First-principles data

At the PBE level, Ba2Ca2TiRuO8 in #38 (remark: doubtful: the cell and its end members may not have kept one structure) shows a ΔH_mix relative to BaCaRuO4 (I4mm) and BaCaTiO4 (I4mm) of -5.243 meV atom⁻¹.